Computed values

Mg4HgZnO6 (space group P-3m1, trigonal)
functional: AM05
me*: 0.37 m0

NaBeP (space group P4/nmm, tetragonal)
functional: PBEsol+SOC
remark: doubtful
me*: 0.42 m0

Sr4BaTe5 (space group I4/mmm, tetragonal)
functional: DFT (PBEsol)
me*: 0.35 m0

K2NaBi (space group P63/mmc, hexagonal)
functional: r2SCAN+D3(BJ)-ATM
me*: 0.10 m0